First-principles data

crystal, case, method, remark, result
amorphous HfO2 surface with an OH density of 6.7 nm⁻², "reaction [C4H7O2]* + Hf(NMe2)4 → NMe2* + [C4H7O2]Hf(NMe2)3* (Hf(NMe2)4 = tetrakis(dimethylamido)hafnium) at a full inhibitor layer of butanoic acid (bound by nPrCOOH + OH* → C4H7O2* + H2O; 5.0 per nm²), less one molecule per cell,, in-plane cell area 1.19 nm²", rev-vdW-DF2//r²SCAN+rVV10, not checked against measurements; one patch of a glass that a learned potential made, reaction energy from the separated reactants to the adsorbed products 2.13 eV
bare Mo(110) surface, "reaction C2H5S* → C2H5* + S* at a full inhibitor layer of diethyl disulfide (bound by Et2S2 → 2 C2H5S*; 2.6 per nm²), in-plane cell area 1.54 nm²", optB88-vdW//r²SCAN+rVV10, r2SCAN+rVV10 missed its lab check on layers' densities and losses, energy barrier to reaction 0.50 eV
amorphous SiO2 surface with an OH density of 4.1 nm⁻², "reaction O-H* + Ru(EtCp)2 → O-Ru(EtCp)* + EtCpH (Ru(EtCp)2 = bis(ethylcyclopentadienyl)ruthenium) at a full inhibitor layer of acetylacetone (enol) (bound by Hacac → C5H7O2* + H*; 0.7 per nm²), surface cell area 1.45 nm², p = 10 Pa", transition-state theory on rev-vdW-DF2//r²SCAN+rVV10, not checked against measurements; one patch of a glass that a learned potential made; the slab has a lower form; with estimated vibrations, "log10 of the net turnover frequency in s⁻¹ at 250 °C, neglecting competing reactions -13.7; log10 of the net turnover frequency in s⁻¹ at 350 °C, neglecting competing reactions -11.7"
"H/Co(0001) (θ = 1 ML, fcc hollows)", "reaction MoO2Cl2 → MoOCl2* + O*, in-plane cell area 0.84 nm²", optB88-vdW//r²SCAN+rVV10, not checked against measurements, reaction energy from the separated reactants to the adsorbed products 2.12 eV
bare (100) face of TiN, "reaction Ru(EtCp)(NC4H4) → C11H12NRu* + H* (by C-H scission, on the surface's metal atoms; Ru(EtCp)(NC4H4) = (ethylcyclopentadienyl)(pyrrolyl)ruthenium) at a full inhibitor layer of acetylacetone (enol) (bound by Hacac → C5H7O2* + ½ H2; 3.4 per nm²), in-plane cell area 1.78 nm²", optB88-vdW//r²SCAN+rVV10, "not checked against measurements; from a constrained structure, not a true saddle", "apparent activation energy relative to the separated reactants 4.32 eV; transition-state destabilization by the inhibitor (positive if raised), inhibited minus uninhibited surface at their respective best sites 4.90 eV"
amorphous Si3N4 with 4.3 NH2 and 4.3 NH per nm², "tetrakis(dimethylamido)hafnium adsorbed on a full inhibitor layer of benzoic acid (bound by PhCOOH + NH2* → C7H5O2* + NH3; 4.3 per nm²), less one molecule per cell,, 1.16 nm² cell", r²SCAN+rVV10, one patch of a glass that a learned potential made; the slab has a lower form, shortest H···H distance between the molecule and an inhibitor 2.19 Å; h(Hf) of the precursor above the uppermost heavy atom of the unperturbed layer 2.1 Å; adsorbate net charge from Bader analysis 0.00 e
bare Pt(111), "reaction Ru(dmpd)2 → Ru(dmpd)* + dmpd* (Ru(dmpd)2 = bis(2,4-dimethylpentadienyl)ruthenium), 1.07 nm² cell", RPBE//r²SCAN+rVV10, r2SCAN+rVV10 missed its lab check on barriers; a higher saddle may lie on the way; an unconfirmed saddle; its electronic state is in doubt, apparent activation energy relative to the separated reactants 1.81 eV
"amorphous WO3 with an OH density of 4.1 nm⁻², as a model of native W oxide", "reaction [C2H5O]* + MoCl5 → Cl* + [C2H5O]MoCl4 at a full inhibitor layer of ethanol (bound by EtOH + OH* → C2H5O* + H2O; 3.4 per nm²), in-plane cell area 1.46 nm²", rev-vdW-DF2//r²SCAN+rVV10, not checked against measurements; one patch of a glass that a learned potential made, net reaction energy with reactants and products at infinite separation 0.05 eV
bare W(110) surface, "reaction [C3H5O]* + MoCl5 → Cl* + [C3H5O]MoCl4 at a full inhibitor layer of acetone (bound by acetone → C3H5O* + ½ H2; 4.7 per nm²), surface cell area 1.48 nm², p = 10 Pa", transition-state theory on rev-vdW-DF2//r²SCAN+rVV10, "not checked against measurements; each molecule is taken to wait as the bound ion; from a constrained structure, not a true saddle; the adsorbed precursor is ionized, so this holds only at about one per cell; the top may be a constrained point on the way into the layer; with estimated vibrations", "log10 of the net turnover frequency in s⁻¹ at 250 °C, neglecting competing reactions -1.3; log10 of the net turnover frequency in s⁻¹ at 400 °C, neglecting competing reactions -0.6; log10 of the net turnover frequency in s⁻¹ at 550 °C, neglecting competing reactions -0.6"
bare Ru(10-10) surface, "reaction MoOCl4 → MoCl4* + O*, in-plane cell area 0.92 nm²", rev-vdW-DF2//r²SCAN+rVV10, r2SCAN+rVV10 missed its lab check on barriers; a higher saddle may lie on the way; its electronic state is in doubt; r2SCAN+rVV10's magnetism here may be an artefact, apparent activation energy relative to the separated reactants -5.32 eV
"Si(110), with one H on each top Si atom", "reaction Ge2H6 → GeH2(GeH3)* + H* (opening one of the surface's Si-Si bonds), 1.25 nm² cell", HSE06-D3(BJ)//r²SCAN+rVV10, r2SCAN+rVV10 missed its lab check on barriers; a higher saddle may lie on the way; other bonds change too, energy barrier with respect to the adsorbed state 2.29 eV; apparent activation energy relative to the separated reactants 1.92 eV
bare Cu(111), "tricarbonyl(trimethylenemethane)ruthenium adsorbed on a full inhibitor layer of thiophene (bound by thiophene → C4H3S* + ½ H2; 4.7 per nm²), 1.48 nm² cell, gas at 10 Pa", transition-state theory on optB88-vdW//r²SCAN+rVV10, not checked against measurements; with estimated vibrations, "base-10 logarithm of the equilibrium fractional coverage of the intact adsorbate at 250 °C, without reactions -8.6"
"model of the native oxide film on cobalt, wurtzite CoO(0001) with bridging OH at a surface density of 5.7 nm⁻²", "reaction MoO2Cl2 → MoO2Cl* + Cl* at a full inhibitor layer of acetylacetone (enol) (bound by Hacac + OH* → C5H7O2* + H2O; 2.8 per nm²), surface cell area 1.40 nm², p = 10 Pa", transition-state theory on HSE06-D3(BJ)//r²SCAN+rVV10, "not checked against measurements; a lower path may exist; from a constrained structure, not a true saddle; its electronic state is in doubt; the product can fall back, so it assumes a further step that takes 1 s; the top may be a constrained point on the way into the layer; with estimated vibrations", "log10 of the net turnover frequency in s⁻¹ at 250 °C, neglecting competing reactions -10.0; log10 of the net turnover frequency in s⁻¹ at 400 °C, neglecting competing reactions -4.8; log10 of the net turnover frequency in s⁻¹ at 550 °C, neglecting competing reactions -1.4"
Si0.5Ge0.5(100)-(2×1) slab with one H adsorbed on each atom of the surface dimers, "reaction Si-H* + HfCp(NMe2)3 → Si-NMe2* + HfH(C5H5)(NMe2)2 (HfCp(NMe2)3 = (cyclopentadienyl)tris(dimethylamido)hafnium), in-plane cell area 1.22 nm²", r²SCAN+rVV10, this method missed its lab check on barriers; one random arrangement of the alloy, energy barrier with respect to the adsorbed state 0.91 eV; apparent activation energy relative to the separated reactants 0.23 eV
bare Ir(111), "tetrakis(dimethylamido)hafnium adsorbed, 1.02 nm² cell", transition-state theory on rev-vdW-DF2//r²SCAN+rVV10, this method missed its lab check on desorption, "Ea(molecular desorption, 250 °C) in the Arrhenius rate law 3.29 eV; 150 °C rate constant for desorption as the intact molecule, as log10(k/s⁻¹) -15.2; 250 °C rate constant for desorption as the intact molecule, as log10(k/s⁻¹) -7.7; 350 °C rate constant for desorption as the intact molecule, as log10(k/s⁻¹) -2.6; 450 °C rate constant for desorption as the intact molecule, as log10(k/s⁻¹) 1.0"
"Mo native oxide, modeled as a-MoO3 with 4.1 OH/nm²", "reaction Ru(tmm)(CO)3 → Ru(tmm)(CO)2* + CO (Ru(tmm)(CO)3 = tricarbonyl(trimethylenemethane)ruthenium) at a full inhibitor layer of bis(dimethylamino)dimethylsilane (bound by SiMe2(NMe2)2 + H* → SiC4H12N* + C2H7N; 2.0 per nm²), less one molecule per cell,, in-plane cell area 1.46 nm²", r²SCAN+rVV10, an unconfirmed saddle; one patch of a glass that a learned potential made, reacting Ru-O distance at the transition state 2.51 Å; reacting Ru-C distance at the transition state 2.63 Å
"Cu2O(100), 5.6 bridging OH per nm², as native-oxide model for Cu, with O-MoOF3* from MoOF4 + O-H* → O-MoOF3* + HF", "H2 adsorbed, surface cell area 1.43 nm², p = 10 Pa", transition-state theory on HSE06-D3(BJ)//r²SCAN+rVV10, not checked against measurements; its electronic state is in doubt; the precursor's own reaction is doubtful, "base-10 logarithm of the equilibrium fractional coverage of the intact adsorbate at 250 °C, without reactions -7.2"
bare TiSi2(001) in the C54 phase, "MoO2Cl2 adsorbed on a full inhibitor layer of bis(dimethylamino)dimethylsilane (bound by SiMe2(NMe2)2 → SiC4H12N* + C2H6N*; 1.3 per nm²), in-plane cell area 1.57 nm²", r²SCAN+rVV10, the slab has a lower form, "shortest O–Si distance between the molecule and the surface (O in the molecule, Si in the surface) 1.78 Å; shortest O–Ti distance between the molecule and the surface (O in the molecule, Ti in the surface) 1.89 Å; shortest Mo–Si distance between the molecule and the surface (Mo in the molecule, Si in the surface) 2.34 Å; h(Mo) of the precursor above the uppermost heavy atom of the unperturbed layer -1.6 Å"
hydroxyl-covered hexagonal La2O3(0001) (OH coverage 10.0 nm⁻²), "tricarbonyl(trimethylenemethane)ruthenium adsorbed, in-plane cell area 1.20 nm²", r²SCAN+rVV10, "includes a rearrangement of the surface; the slab has a lower form; the surface has many forms, and lower ones may exist", "shortest H–La distance between the molecule and the surface (H in the molecule, La in the surface) 3.03 Å; adsorbate net charge from Bader analysis -0.04 e"